First-principles data

HSEsol gives niobium pentabromide [P-1, No. 2] a cell length a of 6.686 angstrom, a cell parameter along the b axis of 7.240 angstrom, a length of lattice vector c of 9.731 angstrom, an α of 109.16 deg, a beta of 90.89 deg and a γ of 116.09 deg.
r2SCAN gives orthorhombic Sb2Se3 [Pnma] (on the r2SCAN+rVV10 structure) (remark: of the electrons alone, at long wavelengths) a RI of 3.88 and a Δn of 1.11. Experimentally, it has a refractive index of 5.132 (at 633 nm, crystalline state, ellipsometry).